First-principles data

When trigonal FeMgSe [P-3m1, trigonal] is calculated with rev-vdW-DF2, the total magnetic moment per atom is 0.7 μB per atom.